Simulation summary

## cubic Li3In [Fm-3m, cubic]
r2SCAN+rVV10 results
density: 3.10 g/cm³
energy above competing phases: 9 meV/atom
cohesive energy: 2.15 eV/atom
states at Fermi level: 0.37 per eV per atom

## SrCa2O3 [P-3m1]
r2SCAN+rVV10 results
density: 4.06 g/cm³
energy above competing phases: 25 meV/atom
cohesive energy: 5.66 eV/atom

## monoclinic RbBiCl4 [P2/c, monoclinic]
r2SCAN+rVV10 results
density: 3.76 g/cm³
energy above competing phases: 29 meV/atom
cohesive energy: 3.05 eV/atom

## tetragonal AgBe2AlTe4 [I-4, tetragonal]
r2SCAN+rVV10 results
density: 5.30 g/cm³
energy above competing phases: 30 meV/atom
cohesive energy: 3.49 eV/atom